Simulation summary

With DFT-r2SCAN, we obtain for dinickel boride in I4/mcm (relaxed using the r2SCAN functional) a ⟨vF⟩ of 4.06 ×10⁵ m/s. Calculations on SnCuLa in P6₃/mmc (relaxed using the r2SCAN functional) with LAK yield a ⟨vF⟩ of 5.38 ×10⁵ m/s. With r²SCAN + spin-orbit coupling, we obtain for Al₃Ga₂Ba₃ in P6₃/mmc (relaxed using the r2SCAN functional) a ⟨vF⟩ of 4.31 ×10⁵ m/s. Calculations on epsilon-tantalum(III) nitride in P6̄2m (relaxed using the r2SCAN functional) with DFT-r2SCAN yield a ⟨vF⟩ of 7.76 ×10⁵ m/s. With DFT-HSE06, we obtain for Lu5Pb3 in P63/mcm (r2SCAN structure) a ⟨vF⟩ of 3.40 ×10⁵ m/s. Calculations on Co₂HfSi₂ in I4/mmm (relaxed using the r2SCAN functional) with DFT-PBEsol yield a ⟨vF⟩ of 4.90 ×10⁵ m/s. Calculations on Ta₆S in P1̄ (r2SCAN-optimized geometry with lattice parameters a < c < b) with DFT-PBEsol yield a ⟨vF⟩ of 2.41 ×10⁵ m/s. With r²SCAN + spin-orbit coupling, we obtain for niobium(II) oxide in Pm3̄m (relaxed using the r2SCAN functional) a ⟨vF⟩ of 6.53 ×10⁵ m/s. Calculations on Co₂YSi₂ in I4/mmm (relaxed using the r2SCAN functional) with DFT-PBEsol yield a ⟨vF⟩ of 4.37 ×10⁵ m/s. Calculations on fluorite-type In₂Au (relaxed using the r2SCAN functional) with DFT-PBEsol yield a ⟨vF⟩ of 12.4 ×10⁵ m/s. Calculations on A15 V₃Sb in Pm3̄n (relaxed using the r2SCAN functional) with DFT-HSE06 (remark: this method found a gap on its coarse mesh, which may be false) yield a ⟨vF⟩ of 3.36 ×10⁵ m/s. With DFT-r2SCAN, we obtain for Y3Os in Pnma (r2SCAN structure, axes c < a < b) a ⟨vF⟩ of 2.56 ×10⁵ m/s. With DFT-r2SCAN, we obtain for Os2B3 in P63/mmc (r2SCAN structure) a ⟨vF⟩ of 7.80 ×10⁵ m/s. With DFT-r2SCAN, we obtain for weberite-type Ag₂Te₂O₇ (r2SCAN-optimized geometry with lattice parameters a < c < b) (remark: its Fermi surface is small, so slight doping could change this greatly; it has a gap, or nearly one, in some functional, so may be no metal) a ⟨vF⟩ of 1.88 ×10⁵ m/s. With LAK, we obtain for LaLiGe₂ in Pnma (DFT-r2SCAN optimised structure, b0 < a0 < c0) a ⟨vF⟩ of 4.02 ×10⁵ m/s. Calculations on RhTaSi in Pnma (DFT-r2SCAN optimised structure, b0 < a0 < c0) with DFT-PBEsol yield a ⟨vF⟩ of 3.13 ×10⁵ m/s.